DFT results

Crystal  Space group  Case  Method  Remark  Highest Γ-point phonon frequency [cm^-1]
Zr2SnAsTe2  P-4m2  -  rVV10  without LO-TO splitting  200
Zr2N2Se  P6_3/mmc  pressure: 4 GPa  LDA  without LO-TO splitting  649
TiPt2S5Se  P3m1  -  r2SCAN+D3(BJ)  without LO-TO splitting  355
ScZrSi4  F-43m  -  MACE-MPA-0 (machine-learned potential)  without LO-TO splitting  258